First-principles data

Task: estimate the DFT-PBE result for K1 Nb1 O2 S1 (P4mm).
Answer: unit-cell edge length a 3.849 Å, cell length c 6.397 Å, volumetric mass density 3.436 g cm⁻³ and mean NN distance 2.206 Å

Q: What does DFT-PBE give for a 2D sheet of Mo1 S3 Se3 W2?
A: The unit-cell edge length a is 3.251 Å, the lattice parameter b is 16.86 Å, the mean NN distance is 2.456 Å and the thickness between the outermost atoms is 3.484 Å.

Q: What does DFT-PBEsol give for Ni2 Pd1 Pt1 (C2/m)?
A: The unit-cell edge length a is 8.489 Å, the lattice parameter b is 2.666 Å, the cell length c is 4.618 Å, the volumetric mass density is 13.54 g cm⁻³, the mean NN distance is 2.583 Å and the β angle of the conventional unit cell is 100.4 deg.

Task: estimate the DFT-PBEsol result for HfTi3O8 (Cmmm) (+1.5% uniaxial strain along [010]).
Answer: unit-cell edge length a 6.560 Å, lattice parameter b 6.693 Å, cell length c 5.998 Å, volumetric mass density 5.675 g cm⁻³, mean NN distance 1.959 Å and shortest Ti–neighbor distance in the first coordination shell 1.931 Å

Task: estimate the DFT-PBE result for trigonal Te (P3121) (-1% biaxial strain in the (0001) plane).
Answer: unit-cell edge length a 4.471 Å, cell length c 5.992 Å, volumetric mass density 6.128 g cm⁻³, mean NN distance 2.898 Å, shortest Te–neighbor distance in the first coordination shell 2.898 Å and longest Te–neighbour distance in the first coordination sphere 2.898 Å
As measured, unstrained Te (hex, P3121) has a = 4.45 Å. As measured, unstrained Te (hexagonal-rhombohedral, P3121) has a density of 6.24 g/cm³ (293 K).

Q: What does DFT-PBEsol give for NaCl-type lanthanum arsenide (under uniaxial strain of +0.5% in the [111] direction)?
A: The unit-cell edge length a is 6.114 Å, the volumetric mass density is 6.215 g cm⁻³, the mean NN distance is 3.057 Å, the shortest La–neighbor distance in the first coordination shell is 3.057 Å, the longest La–neighbour distance in the first coordination sphere is 3.057 Å and the mean ε_trans is -0.161 %.
As measured, unstrained LaAs (rock salt, Fm-3m) has a = 6.14 Å.

Q: What does DFT-PBE give for Bi2 Na2 O3 Se1 (Imm2)?
A: The unit-cell edge length a is 4.741 Å, the lattice parameter b is 4.762 Å, the cell length c is 15.27 Å, the volumetric mass density is 5.695 g cm⁻³ and the mean NN distance is 2.383 Å.

Task: estimate the DFT-r2SCAN result for hexagonal Na3Sb (P63/mmc) (at 8 GPa).
Answer: unit-cell edge length a 4.949 Å, cell length c 8.690 Å, volumetric mass density 3.436 g cm⁻³, mean NN distance 2.854 Å, shortest Na–neighbor distance in the first coordination shell 2.850 Å and longest Na–neighbour distance in the first coordination sphere 3.225 Å
Measurements on Na3Sb (Na3As type, P63/mmc) at ambient pressure find a density of 2.69 g/cm³ (X-ray density). Measurements on Na3Sb (α, hexagonal, P63/mmc) at ambient pressure find a = 5.36, c = 9.5 Å.

Task: estimate the DFT-r2SCAN result for C6 Hf5 Nb1 (C2/m) (under biaxial strain of +2.4% in the (001) plane).
Answer: unit-cell edge length a 5.773 Å, lattice parameter b 10.00 Å, cell length c 5.598 Å, volumetric mass density 11.57 g cm⁻³, mean NN distance 2.314 Å and shortest Hf–neighbor distance in the first coordination shell 2.326 Å

Q: What does DFT-PBE give for Au2 Bi1 In1 Sb2 (R3m)?
A: The unit-cell edge length a is 4.623 Å, the cell length c is 26.53 Å, the volumetric mass density is 9.752 g cm⁻³ and the mean NN distance is 2.886 Å.

Q: What does PBE+D3(BJ) give for Bi4 Cl3 P3 (C2/m) (under biaxial strain of -2.25% in the (001) plane)?
A: The unit-cell edge length a is 18.90 Å, the lattice parameter b is 3.485 Å, the cell length c is 7.508 Å, the volumetric mass density is 7.013 g cm⁻³, the mean NN distance is 2.750 Å and the shortest P–neighbor distance in the first coordination shell is 2.298 Å.

Task: estimate the PBE+D3(BJ) result for Al1 B3 N3 P1 (Pmm2) (4.5 GPa).
Answer: unit-cell edge length a 2.781 Å, lattice parameter b 5.990 Å, cell length c 4.991 Å, volumetric mass density 2.644 g cm⁻³, mean NN distance 1.543 Å and shortest N–neighbor distance in the first coordination shell 1.431 Å

Task: estimate the DFT-PBE result for W6Cr7 (R-3m) (-1.5% biaxial strain in the (0001) plane).
Answer: unit-cell edge length a 4.749 Å, cell length c 26.99 Å, volumetric mass density 13.87 g cm⁻³, mean NN distance 2.518 Å, shortest Cr–neighbor distance in the first coordination shell 2.356 Å and longest Cr–neighbour distance in the first coordination sphere 2.858 Å

Task: estimate the DFT-PBEsol result for Ba2 Hf1 O6 Zr1 (Fm-3m).
Answer: unit-cell edge length a 8.345 Å, volumetric mass density 7.319 g cm⁻³, mean NN distance 2.253 Å, shortest Ba–neighbor distance in the first coordination shell 2.950 Å and longest Ba–neighbour distance in the first coordination sphere 2.950 Å

Q: What does PBE+D3(BJ) give for Hf1 Se6 Ti1 Zr1 (R3)?
A: The unit-cell edge length a is 6.324 Å, the cell length c is 17.95 Å, the volumetric mass density is 6.341 g cm⁻³ and the mean NN distance is 2.597 Å.

Q: What does DFT-PBE give for CaFe2Ag3Al6 (P6/mmm)?
A: The unit-cell edge length a is 9.064 Å and the cell length c is 2.866 Å.